Simulation summary

We ran rev-vdW-DF2 on gaseous Li2(hmds)2(C4H10O)2 in the saturated vapor over solid Li2(hmds)2(C4H10O)2 (C4H10O has SMILES CCOCC) (molecular crystal, space group P-4n2, 2 formula units per primitive cell) (remark: this method missed its lab check on differences between like compounds; melting and decomposition are ignored; this method overstates metal-organics' vapor pressures, on average over tenfold; a very soft mode may overstate the entropy and pressure; this functional's sublimation energies depend on the pseudopotentials) and found that its mol. frac. at temp. where VP is 1 Torr is 0.12.
When gaseous AlC12H25N2 in the saturated vapor over solid Al2(C8H15N2)2(Et)4 (C8H15N2 has SMILES CCC(C)N=C1CCC[N-]1) (molecular crystal, space group P21/c, 2 formula units per primitive cell) is calculated with r²SCAN-D4//rev-vdW-DF2 (remark: the same calculation in rev-vdW-DF2 missed its lab check on differences between like compounds; melting and decomposition are ignored; this method overstates metal-organics' vapor pressures, on average over tenfold), the mol. frac. at temp. where VP is 1 Torr is 1.